{"formula": "Zn4PbSe5", "sg": "I4/mmm, tetragonal", "case": "P = 4.5 GPa", "xc": "MACE-MPA-0 (machine-learned potential)", "volume [Å³ per atom]": 20}
{"formula": "Ca5Cl2Br8", "sg": "P4/n", "xc": "PET-MAD-S 1.6 (machine-learned potential)", "volume [Å³ per atom]": 28}